silicon (110) passivated with hydrogen except at the sites involved, reaction GeH3SiH3(g) → GeH3* + SiH3* (dissociative adsorption) at two bonded surface atoms (bare Si and bare Si), simulation cell of area 1.25 nm² by transition-state theory on HSE06-D3(BJ)//r2SCAN+rVV10 with a CCSD(T) cluster correction (remark: r2SCAN+rVV10 missed its lab check on barriers; a lower path may exist) => log10 of the pseudo-first-order rate constant (s⁻¹) for reaction of a free site with the gas at 1 Torr and 400 °C -1.8, log10 of the pseudo-first-order rate constant (s⁻¹) for reaction of a free site with the gas at 1 Torr and 600 °C -1.1, log10 of the pseudo-first-order rate constant (s⁻¹) for reaction of a free site with the gas at 1 Torr and 800 °C -0.6, log10 of the pseudo-first-order rate constant (s⁻¹) for reaction of a free site with the gas at 1 Torr and 1000 °C -0.2, decadic logarithm of the unimolecular rate constant (s⁻¹) for reaction of the adsorbed complex at 400 °C 5.7, decadic logarithm of the unimolecular rate constant (s⁻¹) for reaction of the adsorbed complex at 600 °C 7.2
α-cristobalite SiO2(101) with 4.9 × 10¹⁴ F atoms per cm², ligand transfer F* + BBr3 → Br* + BFBr2, which hands Br to a top Si atom (originally bonded to 3 O and 1 F), cell area 1.63 nm² by transition-state theory on r2SCAN+rVV10 (remark: this method missed its lab check on barriers) => log10 of the rate of passing over the activation barrier in s⁻¹ per available site, gas reactant at 1 Torr, 150 °C -12.8, log10 of the rate of passing over the activation barrier in s⁻¹ per available site, gas reactant at 1 Torr, 250 °C -10.3, log10 of the rate of passing over the activation barrier in s⁻¹ per available site, gas reactant at 1 Torr, 350 °C -8.5, common logarithm of the elementary-step rate constant in s⁻¹ at 150 °C, referenced to the adsorbed state -5.0, common logarithm of the elementary-step rate constant in s⁻¹ at 250 °C, referenced to the adsorbed state -1.8, common logarithm of the elementary-step rate constant in s⁻¹ at 350 °C, referenced to the adsorbed state 0.4